DFT results

BaAg3Sn (I4mm) by r²SCAN → V/N 26.1 Å³/atom
SrLuSi4N7 (P63mc) by r²SCAN → V/N 11.6 Å³/atom
Mn$_{6}$NiRh (P4/mmm) by r²SCAN → V/N 13.4 Å³/atom
CoGa$_{6}$La (P4/mmm) by r²SCAN → V/N 17.9 Å³/atom
Ge$_{4}$La$_{2}$Pd$_{3}$Pt (P$\bar{4}$m2) by r²SCAN → V/N 19.5 Å³/atom
AgC$_{2}$Na$_{2}$O$_{6}$ (P2$_{1}$/c) by r²SCAN → V/N 12.6 Å³/atom
CeGeHMg (P4/nmm) by r²SCAN → V/N 18.4 Å³/atom
SrCoNpO5 (C2/c) by r²SCAN+U → V/N 15.2 Å³/atom